Crystal & System & Theory & Maximum Cl-Nb-N angle [degrees] \\
\hline
gaseous NbCl5(NMe3)⁻ & doublet, anion of: pentachloro(trimethylamine)niobium & ωB97X-D3(BJ) & 175 \\